First-principles data

PBEsol gives Ca substituting for Sr in SrPt2Si (P3212) (1 in 9) a substitution energy E_sub of -0.05 eV.
r2SCAN+SOC gives tantalum-site tungsten (W_{Ta}) in orthorhombic Zr3TaSi2 (Fmm2, No. 42) (on 1 of 6 sublattice sites) a substitution energy E_sub of 0.85 eV.
MACE-MPA-0 (machine-learned potential) predicts that platinum-site gold (Au_{Pt}) (site 1 of 4) in tetragonal V2Pt9Ag (P4/mmm, No. 123) (on 1 of 18 sublattice sites) has a substitution energy E_sub of 0.13 eV.
r2SCAN+D3(BJ) gives niobium-site molybdenum (Mo_{Nb}) in hexagonal Nb3Te4 (P6_3/m, No. 176) (on 1 of 12 sublattice sites) (remark: doubtful: it includes the strain energy of another functional's geometry) a substitution energy E_sub of 0.85 eV.